{"formula": "a-GeSe₂", "case": "one CH4 molecule, site of lowest insertion energy in one supercell, nearest atom of the unperturbed glass 3.45 Å from its center, tightest contact H–Se 2.98 Å", "xc": "rev-vdW-DF2 on r²SCAN+rVV10 geometries", "remark": "not checked against measurements; a learned potential made the glass", "insertion energy (from the gas phase, negative when bound) [eV]": -0.30}
{"formula": "diniobium nitride (Nb₂N)", "sg": "P3̄1m", "case": "point defect Ge_Nb, Δμi ≤ 0 and vacancy E_f ≥ 0 as the only bounds on the rich limits, no limits from other compounds", "xc": "RPBE on r²SCAN geometries", "remark": "not checked against measurements", "solution energy of Ge under Nb-rich conditions, relative to bulk Ge [eV]": 2.82, "solution energy of Ge under N-rich conditions, relative to bulk Ge [eV]": 1.60}
{"formula": "hafnium diboride (HfB₂)", "sg": "P6/mmm", "case": "point defect Fᵢ, energetically preferred site, F with 3 Hf and 8 B neighbors, HF as the F source, H₂ released", "xc": "r²SCAN+rVV10 on rescaled r²SCAN geometries", "remark": "not checked against measurements", "solution energy without ZPE correction [eV]": 5.82, "ΔE_sol (with r2SCAN ZPE correction) [eV]": 5.81}
{"formula": "interstitially incorporated Rh in amorphous Zn₂SiO₄", "case": "for q = 0, averaged over cells with only the lowest-energy site of each counted", "xc": "DFT (r2SCAN)", "remark": "not checked against measurements; a learned potential made the glass; the glass settled further in some cells", "E_sol vs. bulk Rh [eV]": 2.51, "dissolution energy with respect to a free Rh atom [eV]": -2.89}